{"formula": "Ti2NbMn", "sg": "P4/mmm", "xc": "r²SCAN", "shortest Ti–Mn bond length [angstrom]": 2.54, "shortest Ti–Nb bond length [angstrom]": 2.93}
{"formula": "Ca5Cu3", "sg": "I4/mcm", "xc": "r²SCAN", "L*": 86, "CIELAB a* (+ red, − green)": -1, "CIE b*": 9, "chroma in the CIE L*a*b* colour space": 9}
{"formula": "Mg5MnRh6", "sg": "Cmmm", "xc": "r²SCAN", "Mn 3d electron count per atom (filled states)": 5.5, "centre of gravity of the occupied Mn 3d states with respect to the Fermi energy [eV]": -2.72, "Rh 4d electron count per atom (filled states)": 8.8, "centre of gravity of the occupied Rh 4d states with respect to the Fermi energy [eV]": -1.94}
{"formula": "Sr2InSn6", "sg": "Immm", "xc": "r²SCAN", "σ_abs/V for a small spherical nanoparticle in water at λ = 400–700 nm [μm²/μm³]": 12, "σ_abs/V for a small spherical nanoparticle in water at λ = 700–1350 nm [μm²/μm³]": 5.7}
{"formula": "Y2Pd2Zn3", "sg": "C2/m", "xc": "r²SCAN", "plasma frequency ω_p [eV]": 4.23, "√⟨v_F²⟩ [×10⁵ m/s]": 5.25, "ρ·λ [×10⁻¹⁶ Ω m²]": 15.5, "minimum plasma frequency [eV]": 3.30, "Drude plasma energy (maximum over directions) [eV]": 5.03, "ρ_0λ along the best axis [×10⁻¹⁶ Ω m²]": 11.7}
{"formula": "ordered SrTe0.5Se0.5", "sg": "R-3m", "xc": "r²SCAN+rVV10", "slope of E_g versus pressure [meV/GPa]": -62.9, "theoretical bandgap volume deformation potential α_V [eV]": 2.59, "theoretical V(∂E_g^dir/∂V) [eV]": 1.87, "B [GPa]": 41.1}
{"formula": "ordered Ta1.5Nb0.5InC", "sg": "P3m1", "xc": "r²SCAN", "interband ε_2 averaged over 800–2500 nm": 26}
{"formula": "BaAg4In2", "sg": "I4/mcm", "xc": "r²SCAN", "resistivity–mean free path product along the worst axis [×10⁻¹⁶ Ω m²]": 20.5}
{"formula": "PtInTeO6", "sg": "P42nm", "xc": "r²SCAN", "indium electric field gradient (V_zz) [×10²¹ V/m²]": -6.39, "asymmetry parameter of the electric field gradient at In": 0.67, "In quadrupolar coupling magnitude [MHz]": 119, "max. NQR freq. (In) [MHz]": 19.1, "tellurium electric field gradient (V_zz) [×10²¹ V/m²]": -5.06, "asymmetry parameter of the electric field gradient at Te": 0.35}
{"formula": "La2Pt3Ge", "sg": "Pmm2", "xc": "r²SCAN", "Ge 4s electron count per atom (filled states)": 1.4, "centre of gravity of the occupied Ge 4s states with respect to the Fermi energy [eV]": -9.07, "Ge 4p electron count per atom (filled states)": 2.8, "centre of gravity of the occupied Ge 4p states with respect to the Fermi energy [eV]": -3.12}
{"formula": "CaCoTeO6", "sg": "C2", "xc": "r²SCAN+U", "CB effective mass m_e* at 19° from the a* direction [mₑ]": 16, "electron effective mass along the b axis [mₑ]": 18, "electron effective mass along a direction 19° from [001] [mₑ]": 40}
{"formula": "Ba3YIrO6", "sg": "R-3c", "xc": "HSE", "theoretical lowest direct bandgap [eV]": 3.43, "theoretical band gap in the presence of spin-orbit coupling [eV]": 3.19, "theoretical lowest direct energy gap with spin–orbit effects [eV]": 3.26}
{"formula": "MnFe5Al6", "sg": "Cmmm", "xc": "r²SCAN", "Mn 3d PDOS at E_F (states/eV/Mn atom)": 0.41, "Fe 3d PDOS at E_F (states/eV/Fe atom)": 0.50, "Al 3p PDOS at E_F (states/eV/Al atom)": 0.14}
{"formula": "Pr6Mg23C", "sg": "Fm-3m", "xc": "r²SCAN", "L*": 84, "CIELAB a* (+ red, − green)": 3, "CIE b*": -6, "chroma in the CIE L*a*b* colour space": 6}
{"formula": "Rb3Pd2O6", "sg": "R-3", "xc": "r²SCAN", "D(E_F) [per eV per atom]": 0.26}
{"formula": "Ba2SbO4", "sg": "I4/mmm", "xc": "r²SCAN", "visible transmittance T_vis at a film thickness of 10 nm [%]": 98, "bandwidth of hyperbolic dispersion [eV]": 1.43, "interband ε_2 averaged over 800–2500 nm": 0.00}